The (010) surface of Mn2LaO5 [Pbam, #55] (terminated by 2 O, with La beneath) was studied in r²SCAN+U, where its specific surface energy equals 1.82 J m-2.

Within r²SCAN, the (110) surface of FeMnCuS4 [P4122, #91] (Cu-terminated, with Mn2Fe2S8 beneath) is found to have a specific surface energy of 0.49 J m-2.

Within r²SCAN, the (0001) surface of Ti3NiS6 [R-3, #148] (terminated by half a layer of Ni, with 3 S beneath) is found to have a specific surface energy of 0.39 J m-2.

The (100) surface of RhZrSi [Pnma, #62] (Zr-terminated, with Rh beneath) was studied in r²SCAN, where its specific surface energy equals 2.53 J m-2.

Within r²SCAN, the (110) surface of In2Zn5Ba3O11 [F-43m, #216] (terminated by ZnO2 (out of Zn3InO6), with 2 Ba, O, Zn2InO4 (out of Zn3InO6) and Ba2Zn4In2O8 beneath) is found to have a specific surface energy of 1.36 J m-2.

Within r²SCAN, the (201) surface of olivine-type Mg2SiS4 [Pnma, #62] (S-terminated, with half a layer of Mg, MgS and S beneath) is found to have a specific surface energy of 0.53 J m-2.

The (100) surface of Cu2Er2O5 [Pna21, #33] (terminated by half a layer of O, with Cu, Er, half a layer of O, O, 2 O, Er, Cu, Cu, Er, 2 O, O, 2 O, Er, Cu, Cu, Er, 2 O, O, 2 O, Er, Cu, Cu, Er, 2 O and O beneath) was studied in r²SCAN, where its specific surface energy equals 1.34 J m-2.

The (100) surface of InPdCa [Pnma, #62] (Ca-terminated, with In beneath) was studied in r²SCAN, where its specific surface energy equals 0.98 J m-2.

The (100) surface of Cu3Ti2 [P4/nmm, #129] (Cu3Ti2-terminated, with Cu3Ti2 beneath) was studied in r²SCAN, where its specific surface energy equals 2.25 J m-2.

The (111) surface of C9H7NaO7 [P-1, #2] (H-terminated, with H (out of HO), NaC2, O (out of HO) and O beneath) was studied in r²SCAN+rVV10, where its specific surface energy equals 0.24 J m-2.

Within r²SCAN, the (10-12) surface of scandium oxysulfide [P63/mmc, #194] (Sc-terminated, with O beneath) is found to have a specific surface energy of 1.43 J m-2.

The (101) surface of AgCrHfS4 [Imma] (ending in half a plane of Cr over Ag) was studied in r²SCAN, where its specific surface energy equals 0.70 J m-2.

The (100) surface of elpasolite cesium sodium yttrium chloride (terminated by half a layer of Cs2Cl2, with NaYCl4 beneath) was studied in r²SCAN+rVV10, where its specific surface energy equals 0.33 J m-2.

Within r²SCAN, the (110) surface of HfScN2 [P4/mmm, #123] (HfScN2-terminated, with HfScN2 beneath) is found to have a specific surface energy of 1.56 J m-2.

The (001) surface of In4AuS3 [Pmmn, #59] (terminated by 2 S, with 2 In beneath) was studied in r²SCAN+rVV10, where its specific surface energy equals 0.71 J m-2.

Within r²SCAN, the (001) surface of VIrSi [Pnma] (ending in V over Si) is found to have a specific surface energy of 2.66 J m-2.

Within r²SCAN, the (001) surface of thortveitite-type indium disilicate (terminated by half a layer of In, with 2 O beneath) is found to have a specific surface energy of 1.36 J m-2.

The (100) surface of silver tetrafluoroborate [Pnma, #62] (F-terminated, with Ag beneath) was studied in r²SCAN, where its specific surface energy equals 0.28 J m-2.

Within r²SCAN, the (100) surface of Tm2SrO4 [Pnma, #62] (terminated by half a layer of Sr, with O, O, Tm2O, O, O, Tm2O, O, O, 2 Sr and O beneath) is found to have a specific surface energy of 1.28 J m-2.

The (111) surface of B2 RhTi (terminated by half a layer of Ti, with Rh beneath) was studied in r²SCAN, where its specific surface energy equals 1.91 J m-2.

Within r²SCAN, the (011) surface of Ga2Lu [Imma, #74] (Ga-terminated, with Ga and Lu beneath) is found to have a specific surface energy of 1.13 J m-2.

The (100) surface of YMg2Pd [Cmcm] (ending in YMg2Pd over YMg2Pd) was studied in r²SCAN, where its specific surface energy equals 1.12 J m-2.

Within r²SCAN+rVV10, the (10-10) surface of Zr5Te6 [P-3m1, #164] (Te-terminated, with 2 Te, 2 Zr and Zr beneath) is found to have a specific surface energy of 0.89 J m-2.

Within r²SCAN, the (101) surface of PdTa [P4/nmm, #129] (Ta-terminated, with Pd beneath) is found to have a specific surface energy of 2.65 J m-2.

The (111) surface of Cu2LiSi [Fm-3m, #225] (terminated by half a layer of Li, with Cu beneath) was studied in r²SCAN, where its specific surface energy equals 1.08 J m-2.

Within r²SCAN+U, the (010) surface of GeV2O4F2 [Pnma] (ending in F over VO) is found to have a specific surface energy of 1.20 J m-2.

Within r²SCAN, the (10-11) surface of rhombohedral yttrium oxyfluoride (F-terminated, with Y beneath) is found to have a specific surface energy of 1.10 J m-2.

The (11-20) surface of NaMn(CN)3 [R-3] (ending in N (out of CN2) over C, N, CN (out of CN2), C, Na2Mn2, C and CN2) was studied in r²SCAN, where its specific surface energy equals 0.42 J m-2.

The (21-30) surface of 2H-barium manganite [P63/mmc, #194] (O-terminated, with O, Ba and O beneath) was studied in r²SCAN+U, where its specific surface energy equals 0.89 J m-2.

Within r²SCAN+rVV10, the (111) surface of rocksalt thorium monoarsenide (terminated by half a layer of Th, with As beneath) is found to have a specific surface energy of 2.07 J m-2.

Within r²SCAN+rVV10, the (110) surface of AlHg2CuTe4 [Pmn21, #31] (CuTe-terminated, with HgTe beneath) is found to have a specific surface energy of 0.27 J m-2.

The (010) surface of YAgSe2 [P212121] (ending in Se over Se and YAg) was studied in r²SCAN, where its specific surface energy equals 0.56 J m-2.